At the SevenNet-l3i5 (machine-learned potential) level, a neutral Ru-site vacancy (VRu) in CsCl-type SiRu in Pm-3m (Ru-rich environment, 32 atoms per supercell) shows a formation energy of 1.62 eV.

At the MACE-MPA-0 (machine-learned potential) level, neutral H at an interstitial site (H_i) in wurtzite zinc(II) oxide (O-rich environment, 36 atoms per supercell) shows a formation energy of 0.72 eV.

According to PBE+D3(BJ), a neutral Bi-site vacancy (VBi) (site 3 of 3) in Bi3SbTe6 in Cm (pure-element reservoirs, 30-atom supercell) has a formation energy of 2.43 eV.

At the PET-OMat-S+D3(BJ) (machine-learned potential) level, a neutral Mo-site vacancy (VMo) in ordered W0.75Mo0.25S2 in P-6m2 (pure-element reservoirs, 48-atom supercell) shows a formation energy of 6.64 eV.

According to r²SCAN, a neutral Au-on-In antisite (AuIn) in AuInO2 in R-3m (pure-element reservoirs, 28-atom supercell) has a formation energy of 5.61 eV.

According to SevenNet-0 (machine-learned potential), a neutral O vacancy (next to 1 Cd and 3 Zn) in CdZnO2 in P3m1 (36-atom cell, from the pure elements) has a formation energy of 3.29 eV.

According to PBEsol, a neutral Bi-on-Se antisite (BiSe) (3-fold site) in BiSbSeTe2 in P1 (pure-element reservoirs, 30-atom supercell) has a formation energy of 0.88 eV.

At the PBEsol level, a neutral Rb-on-K antisite in RbKBrI in R3m (28-atom cell, from the pure elements) (remark: doubtful: it includes the strain energy of another functional's geometry) shows a formation energy of 0.02 eV.

At the r²SCAN+D3(BJ)-ATM level, a neutral Al vacancy in AlGaN2 in P-4m2 (32-atom cell, from the pure elements) (remark: doubtful: the cell, or its vacuum, may be too small for this result) shows a formation energy of 9.09 eV.

According to PBEsol, a neutral Si interstitial (Si_i) in Ge2Si in P3m1 (Si-rich environment, 36 atoms per supercell) (remark: doubtful: it includes the strain energy of another functional's geometry) has a formation energy of 3.20 eV.

At the r²SCAN level, a neutral Si interstitial (Si_i) in Zn2SiO4 (zinc silicate) in I-42d (pure-element reservoirs, 28-atom supercell) (remark: doubtful) shows a formation energy of 4.55 eV.

According to LDA, a neutral In-site vacancy (VIn) in InGaSSe in R3m (pure-element reservoirs, 28-atom supercell) (remark: doubtful: it includes the strain energy of another functional's geometry) has a formation energy of 2.64 eV.

At the PET-OMat-S (machine-learned potential) level, a neutral Te-site vacancy (VTe) (site 2 of 2) in ordered ZnSe0.25Te0.75 in Amm2 (pure-element reservoirs, 32-atom supercell) shows a formation energy of 2.84 eV.

At the MACE-MPA-0 (machine-learned potential) level, a neutral Ga-site vacancy (VGa) (site 3 of 3) in ordered In0.5Ga1.5O3 in Cm (pure-element reservoirs, 30-atom supercell) shows a formation energy of 9.45 eV.

According to PBEsol, a neutral vanadium-site vacancy (v_V) in TiVO4 in P1 (pure-element reservoirs, 36-atom supercell) has a formation energy of 5.01 eV.

According to PBEsol, neutral H at an interstitial site (H_i) in K2PtF6 (potassium hexafluoroplatinate(IV)) in P-3 (pure-element reservoirs, 27-atom supercell) has a formation energy of 0.27 eV.

At the PBEsol level, a neutral Te vacancy (next to 1 Mg and 3 Zn) in MgCd2Zn2Te5 in Cm (30-atom cell, from the pure elements) shows a formation energy of 3.23 eV.

At the PBEsol level, a neutral N-site vacancy (VN) (next to 1 Ge and 2 Si) in ordered Ge0.5Si2.5N4 in I-4 (pure-element reservoirs, 28-atom supercell) (remark: doubtful) shows a formation energy of 4.29 eV.

According to PW91, a neutral N-site vacancy (VN) (next to 2 Sc and 4 Y) in Y2Sc2InN5 in C2/m (pure-element reservoirs, 30-atom supercell) (remark: doubtful: it includes the strain energy of another functional's geometry) has a formation energy of 3.73 eV.

At the PBE level, a neutral Fe vacancy in CoFe in R-3m (32-atom cell, Fe-rich) shows a formation energy of 1.61 eV.

At the MACE-MPA-0 (machine-learned potential) level, a neutral Zn-on-Cd antisite (ZnCd) (site 1 of 2) in CdZn2Te3 in Cm (pure-element reservoirs, 36-atom supercell) shows a formation energy of -0.08 eV.

According to PET-MAD-S 1.6 (machine-learned potential), a neutral W-on-Te antisite (WTe) in WMoSe3Te in P3m1 (pure-element reservoirs, 24-atom supercell) (remark: doubtful: it includes the strain energy of another functional's geometry) has a formation energy of 3.97 eV.

At the PBEsol level, a neutral Si-site vacancy (VSi) in ThFe2CSi in Cmcm (pure-element reservoirs, 30-atom supercell) (remark: doubtful) shows a formation energy of 4.59 eV.

At the LDA level, a neutral Zr-site vacancy (VZr) (site 2 of 2) in Zr2SiGeO8 in I-4 (pure-element reservoirs, 24-atom supercell) (remark: doubtful: it includes the strain energy of another functional's geometry) shows a formation energy of 17.58 eV.

According to PBEsol, a neutral O-site vacancy (VO) (site 3 of 4) in KLiTa2O6 in Pmm2 (pure-element reservoirs, 30-atom supercell) has a formation energy of 5.99 eV.

According to vdW-DF-cx, a neutral Sn-on-Hf antisite in Hf2CSn MAX phase in P63/mmc (32-atom cell, from the pure elements) (remark: doubtful: it includes the strain energy of another functional's geometry) has a formation energy of 4.35 eV.

According to PET-OMat-S (machine-learned potential), a neutral Ga vacancy (site 2 of 6) in Ga3As2Sb in P3m1 (36-atom cell, from the pure elements) has a formation energy of 2.83 eV.

At the r²SCAN level, a neutral Ge interstitial (Ge_i) in PbGeSi14 in P-42m (pure-element reservoirs, 32-atom supercell) (remark: doubtful: it includes the strain energy of another functional's geometry) shows a formation energy of 3.20 eV.

At the PBE level, a neutral Mo-on-Ti antisite (MoTi) in TiMoSi2 in Pmn2_1 (pure-element reservoirs, 32-atom supercell) shows a formation energy of 0.97 eV.

According to PBEsol, a neutral S vacancy (site 3 of 3) in Cd3ZnS3Se in P3m1 (32-atom cell, from the pure elements) has a formation energy of 3.00 eV.

At the LAK level, a neutral In interstitial (In_i) in ordered InAs0.5Sb0.5 in P3m1 (pure-element reservoirs, 36-atom supercell) (remark: doubtful: it includes the strain energy of another functional's geometry) shows a formation energy of 2.19 eV.

According to PET-OMat-S (machine-learned potential), a neutral Ge-on-Bi antisite (GeBi) (site 1 of 2) in a sheet of GeBi2Te4 (pure-element reservoirs, 28-atom supercell) has a formation energy of 0.06 eV.